Calculated properties

TiWSbAs₃ (C2/m), elements: Ti and W by r2SCAN meta-GGA => energy of the cheapest swap of Ti and W 0.22 eV